NaBH4 (P42/nmc), neutral Na vacancy, 24-atom cell / PBEsol / theoretical largest gap near EF: 3.965 eV / theoretical E_LUMO − E_HOMO: 0.791 eV
orthorhombic ScAlNb2O8 (C222, No. 21) / MACE-MPA-0 (machine-learned potential) / polycrystalline shear modulus in the Voigt-Reuss-Hill approximation: 46.06 GPa / VRH Young's modulus: 125.2 GPa / highest Γ-point phonon frequency of the simulation cell: 854.5 cm-1 / mixing enthalpy with respect to I-4m2 AlNbO4 and I-4m2 ScNbO4: 6.450 meV per atom / ν_VRH: 0.359 / longitudinal acoustic velocity (polycrystalline average): 7.095 km s⁻¹
wurtzite BP (P63mc) / PBE+D3(BJ) (remark: doubtful: it includes the strain energy of another functional's geometry) / enthalpy of formation: -0.46 eV atom⁻¹ [lab value: BP (cubic, F-43m): formation enthalpy = -115.5 kJ/mol, or -0.5985 eV/atom (298 K)]
RhNiAs (P4/nmm), neutral Ni vacancy, 24-atom cell, from the pure elements / PBEsol / defect formation enthalpy ΔHf: 0.49 eV
SnS2 (I-42d), (110) surface, 9.5 Å film / RPBE+D3 / theoretical bandgap energy: 1.48 eV [lab value: bulk SnS2 (CdI2 type, P-3m1): band gap = 2.21 eV (indirect, optical absorption)]
orthorhombic ThWB4 (Cmmm, No. 65), Mo_W, 1 in 4 / r2SCAN / average DOS within approximately ±0.4 eV of the Fermi level: 0.310 states/eV per atom
rhombohedral Sn3SiGeC3 (R3m, No. 160) / PET-OMat-S (machine-learned potential) / enthalpy of formation: 0.66 eV atom⁻¹
Na4H3F (P4/mmm), (110) surface, 9.5 Å film / PBEsol+D3(BJ) / E_vac − E_CBM: 0.83 eV
trigonal ordered Ge0.25Si0.75(11-20) surface (P3m1, No. 156), 3.9 Å film, hydrogen-capped / PBE0@PBE / E_vac − E_CBM: 2.04 eV
FeAl, (110) slab, about 8 Å thick, with Rh for the outermost Al / r2SCAN / work function φ: 4.56 eV
cubic Cs2ZrI6(111) surface (Fm-3m, No. 225), 20.0 Å film / r2SCAN / E_vac − E_CBM: 3.70 eV
monoclinic ordered AlP0.25As0.75(010) surface (Cm, No. 8), 9.9 Å film / PBEsol / E_vac − E_CBM: 3.99 eV